First-principles data

At the hybrid DFT (HSE06) level, WInAl2 in I4/mmm (remark: doubtful: the cell is unstable against strain in DFT) shows a single-crystal elastic constant C11 of 109.7 GPa, a single-crystal elastic constant C12 of 251.2 GPa, a single-crystal elastic constant C13 of 79.86 GPa, a single-crystal elastic constant C33 of 257.2 GPa and a single-crystal elastic constant C44 of 68.49 GPa.